Simulation summary

DFT-r2SCAN predicts that a Ru-for-Ba substitution in rhombohedral barium metatitanate has a Bader charge of the Ru atom (defect charge +4) of 2.12 e, a Bader charge of the Ru atom (defect charge +2) of 1.77 e, a Bader charge of the Ru atom (defect charge +1) of 1.46 e, a Bader charge of the Ru atom (defect charge 0) of 1.14 e, a Bader charge of the Ru atom (defect charge -1) of 0.83 e and a Bader charge of the Ru atom (defect charge -2) of 0.56 e.